Task: estimate the r²SCAN+rVV10 result for a neutral F vacancy (next to 2 Li and 2 Mn) in Li2MnF5 (C2/c) (32-atom cell, from the pure elements).
Answer: defect formation enthalpy ΔHf 4.6 eV

Q: What does MACE-MPA-0 (machine-learned potential) give for neutral antisite Ta on the Cu sublattice (Ta_Cu) in Ta4CuGa (P4/mcc) (24-atom supercell, elemental reference states)?
A: The defect formation enthalpy ΔHf is 1.4 eV.

Q: What does DFT-r2SCAN give for a neutral H interstitial in Y2AgGa9 (P4/mmm) (24-atom cell, from the pure elements)?
A: The defect formation enthalpy ΔHf is 0.3 eV.

Q: What does DFT-HSE06 give for a neutral Pd vacancy (site 3 of 3) in Ca6Pd5Ag (Cmmm) (36-atom cell, from the pure elements) (remark: doubtful: it includes the strain energy of another functional's geometry)?
A: The defect formation enthalpy ΔHf is 1.5 eV.

Task: estimate the DFT-r2SCAN result for a neutral Ni vacancy (V_Ni) (site 5 of 5) in MnFeNi14 (P4/mmm) (32-atom supercell, elemental reference states) (remark: doubtful: it includes the strain energy of another functional's geometry).
Answer: defect formation enthalpy ΔHf 1.6 eV

Q: What does DFT-HSE06 give for neutral antisite Sr on the Ca sublattice (Sr_Ca) in SrCaGa4 (F-43m) (48-atom supercell, elemental reference states) (remark: doubtful: it includes the strain energy of another functional's geometry)?
A: The defect formation enthalpy ΔHf is 0.1 eV.

Task: estimate the MS-PBEl result for a neutral Se vacancy (V_Se) (next to 3 Cd and 1 Mg) in MgCdSSe (Pm) (32-atom supercell, elemental reference states) (remark: doubtful: it includes the strain energy of another functional's geometry).
Answer: defect formation enthalpy ΔHf 2.7 eV

Task: estimate the DFT-PBEsol result for neutral antisite B on the Al sublattice (B_Al) in huntite-type NdAl3B4O12 (40-atom supercell, elemental reference states) (remark: doubtful).
Answer: defect formation enthalpy ΔHf 4.1 eV